formula & space group & theory & result \\
\hline
Zn3Y2Si & Pmc21 & DFT-r2SCAN & mass density 5.71 g cm⁻³; E_compound − E_competing phases 14 meV/atom; crystal binding energy relative to isolated atoms 3.46 eV/atom; DOS at the Fermi level 0.27 per eV per atom \\
VBO4 & I-4 & DD-RSH-CAM & calculated DD-RSH-CAM direct–fundamental gap difference Eg,dir − Eg 0.00 eV \\